First-principles data

## Rh(111) with subsurface interstitial H, 1.8 H nm⁻², minimum-energy site for 2.15 Å ≤ depth ≤ 4.3 Å
r2SCAN+rVV10 on rescaled rev-vdW-DF2 geometries results
remark: the same calculation in rev-vdW-DF2 missed its lab check on pure metals; the slab may have a lower magnetic state
H solution energy relative to half a gas-phase H<sub>2</sub> molecule (negative if exothermic): 0.30 eV
ΔE vs. H(ads): 0.92 eV

## Cu(110) with subsurface interstitial H, H coverage of 1.8 atoms/nm², most favorable site at most 2.15 Å beneath the surface
BEEF-vdW on rescaled rev-vdW-DF2 geometries results
remark: the same calculation in rev-vdW-DF2 missed its lab check on pure metals
H solution energy relative to half a gas-phase H<sub>2</sub> molecule (negative if exothermic): 0.62 eV
ΔE vs. H(ads): 0.51 eV

## Al-terminated θ-CuAl<sub>2</sub>(001) with subsurface interstitial O, O coverage of 1.4 atoms/nm², most favorable site at most 2.15 Å beneath the surface
BEEF-vdW on rescaled rev-vdW-DF2 geometries results
remark: the same calculation in rev-vdW-DF2 missed its lab check on pure metals
energy change on absorbing O from H<sub>2</sub>O(g) and releasing H<sub>2</sub>(g) (negative if energetically favourable): -1.14 eV
ΔE vs. O(ads): 0.88 eV

## subsurface interstitial O under the Al/Co-terminated CoAl(110) surface, 1.5 O atoms/nm², most stable site 2.15 to 4.3 Å deep
rev-vdW-DF2 results
remark: this method missed its lab check on pure metals
energy change on absorbing O from H<sub>2</sub>O(g) and releasing H<sub>2</sub>(g) (negative if energetically favourable): 1.91 eV
ΔE vs. O(ads): 2.74 eV

## Mo(110) with subsurface interstitial B, 1.8 B nm⁻², minimum-energy site for 2.15 Å ≤ depth ≤ 4.3 Å
r2SCAN+rVV10 on rescaled rev-vdW-DF2 geometries results
remark: the same calculation in rev-vdW-DF2 missed its lab check on pure metals
B absorption energy E<sub>abs</sub> referenced to gas-phase BH<sub>3</sub> − 3/2 H<sub>2</sub> (negative values are exothermic): 0.59 eV
ΔE vs. B(ads): 1.59 eV

## Pd(111) with subsurface interstitial O, 1.7 O nm⁻², minimum-energy site for 2.15 Å ≤ depth ≤ 4.3 Å
RPBE on rescaled rev-vdW-DF2 geometries results
remark: the same calculation in rev-vdW-DF2 missed its lab check on pure metals
energy change on absorbing O from H<sub>2</sub>O(g) and releasing H<sub>2</sub>(g) (negative if energetically favourable): 3.26 eV
ΔE vs. O(ads): 1.98 eV

## subsurface H_i in TiSi<sub>2</sub>(111) (C54 phase, Si termination), axes a < b < c, 1.5 H atoms/nm², most stable site up to 2.15 Å deep
BEEF-vdW on rescaled rev-vdW-DF2 geometries results
remark: the same calculation in rev-vdW-DF2 missed its lab check on pure metals; the clean surface is partly reconstructed
H solution energy relative to half a gas-phase H<sub>2</sub> molecule (negative if exothermic): 0.66 eV
ΔE vs. H(ads): 0.81 eV

## W(110) with subsurface interstitial N, N coverage of 1.8 atoms/nm², most favorable site at most 2.15 Å beneath the surface
r2SCAN+rVV10 on rescaled rev-vdW-DF2 geometries results
remark: the same calculation in rev-vdW-DF2 missed its lab check on pure metals
N absorption energy E<sub>abs</sub> referenced to gas-phase NH<sub>3</sub> − 3/2 H<sub>2</sub> (negative values are exothermic): 1.57 eV
ΔE vs. N(ads): 2.68 eV

## Ir(111) with subsurface interstitial H, H coverage of 1.7 atoms/nm², most favorable site at most 2.15 Å beneath the surface
rev-vdW-DF2 results
remark: this method missed its lab check on pure metals
H solution energy relative to half a gas-phase H<sub>2</sub> molecule (negative if exothermic): 1.16 eV
ΔE vs. H(ads): 1.65 eV

## C absorbed interstitially just beneath the NiSi(111) surface with Ni/Si termination, axes b < a < c, 1.3 C atoms/nm², most stable site up to 2.15 Å deep
rev-vdW-DF2 results
remark: this method missed its lab check on pure metals; a host atom moved far off its site
reaction energy for CH<sub>4</sub>(g) → C(absorbed) + 2 H<sub>2</sub>(g) (negative if exothermic): 2.88 eV
ΔE vs. C(ads): 0.91 eV

## Ru(10-10) with subsurface interstitial O, 1.4 O nm⁻², minimum-energy site for 2.15 Å ≤ depth ≤ 4.3 Å
r2SCAN+rVV10 on rescaled rev-vdW-DF2 geometries results
remark: the same calculation in rev-vdW-DF2 missed its lab check on pure metals
energy change on absorbing O from H<sub>2</sub>O(g) and releasing H<sub>2</sub>(g) (negative if energetically favourable): 3.60 eV
ΔE vs. O(ads): 4.07 eV

## interstitial P atom beneath the CoSi<sub>2</sub>(111) surface with Si termination, P coverage of 2.0 atoms/nm², most favorable site at most 2.58 Å beneath the surface
r2SCAN+rVV10 on rescaled rev-vdW-DF2 geometries results
remark: the same calculation in rev-vdW-DF2 missed its lab check on pure metals; the thin clean slab is slightly more stable with its upper planes slid; metastable, as a structure with a displaced host atom lies over 1 eV lower
P absorption energy E<sub>abs</sub> referenced to gas-phase PH<sub>3</sub> − 3/2 H<sub>2</sub> (negative values are exothermic): 2.97 eV
ΔE vs. P(ads): 3.51 eV

## subsurface interstitial C under the Ta(110) surface, 1.6 C atoms/nm², most stable site up to 2.15 Å deep
RPBE on rescaled rev-vdW-DF2 geometries results
remark: the same calculation in rev-vdW-DF2 missed its lab check on pure metals
reaction energy for CH<sub>4</sub>(g) → C(absorbed) + 2 H<sub>2</sub>(g) (negative if exothermic): 0.45 eV
ΔE vs. C(ads): 0.15 eV